{"compound": "Cd2Ca3O5", "space_group": "#166", "method": "HSE06", "calculated smallest valence-to-conduction band separation at the same k-point [eV]": 3.71}